Calculated properties

AlGa₄Sb₃As₂ (space group Imm2) was studied in r2SCAN0+SOC, where its theoretical direct gap Eg,dir equals 1.540 eV.
Rb₂SeBr₄ (space group I4/mmm) (+1% biaxial strain in the (110) plane) was studied in rSCAN, where its theoretical direct gap Eg,dir equals 2.122 eV.
Within RS-DDH+SOC, HfSiO4 (space group I41/amd) (-1% uniaxial strain along [110]) is found to have a theoretical direct gap Eg,dir of 8.615 eV.
Within HSE03, PSeCl (space group P3m1) is found to have a theoretical direct gap Eg,dir of 1.520 eV.
strontium magnesium selenide (SrMgSe₂) (space group R3̄m) (+0.5% biaxial strain in the (0001) plane) was studied in PBEsol0, where its theoretical direct gap Eg,dir equals 3.666 eV.
Within HSE06 hybrid DFT, ScGaN2 (space group R-3m) (at 2.5 GPa) is found to have a theoretical direct gap Eg,dir of 4.234 eV.
Within sX-LDA, B₃PAsSb (space group P3m1) is found to have a theoretical direct gap Eg,dir of 1.869 eV.
magnesium orthovanadate (space group Cmce) (+3.6% uniaxial strain along [001], other dimensions held) was studied in DFT (PBEsol), where its theoretical direct gap Eg,dir equals 3.326 eV. When unstrained Mg3V2O8 (Cmce) is measured, the optical gap is 3.85 eV (fundamental absorption boundary, optical absorption).